Calculated properties

ScTiN2 in R-3m, No. 166, NM calculation by r²SCAN → density 4.87 g/cm³, cohesive energy 6.64 eV/atom, states at Fermi level 0.325 per eV per atom
Mg8TcCd8Sn15As32 in P-4, No. 81 by r2SCAN+rVV10 → density 5.08 g/cm³, energy above competing phases 34 meV/atom, cohesive energy 3.10 eV/atom, states at Fermi level 0.00 per eV per atom
Pb5V3O13 in P-1, No. 2 by r2SCAN+U → density 7.10 g/cm³, energy above competing phases 39 meV/atom
PbHf2GeTe2 in P63/mmc, No. 194 by r2SCAN+rVV10 → formation energy -0.66 eV per atom